Simulation summary

1. amorphous InGaZnO4 of low density (4.75 g/cm³), Ga atom (bonded to 4 O at 1.83 to 1.93 Å), defect-free, quenched sample 2: r2SCAN with semicore states (remark: such values missed their lab check; a learned potential made the glass) quadrupole coupling C_Q of ⁷¹Ga 26.1 MHz